With rVV10, we obtain for SnCdSeTe in R3m (on the lattice of SnGeSeTe) a N(E) within ~0.2 eV of E_F of 0.147 states/eV per atom and an average Fermi velocity of 4.784 10⁵ m/s.
Calculations on orthorhombic GeSn2C2 in Imm2 (at 1 GPa) with r2SCAN+rVV10 (remark: doubtful: the average over energy may be far from the value at the Fermi level itself, and can even change the other way) yield a N(E) within ~0.2 eV of E_F of 0.287 states/eV per atom.
With r²SCAN, we obtain for rutile VO2 in P42/mnm (-0.8% biaxial strain in the (100) plane) a N(E) within ~0.2 eV of E_F of 0.426 states/eV per atom, an electron spin polarization in an energy window around E_F of 100 % and a largest atomic spin magnetic moment of 1.103 μ_B.
With revTPSS, we obtain for trigonal Cd3SeTe2 in P-3m1 a N(E) within ~0.2 eV of E_F of 0.287 states/eV per atom.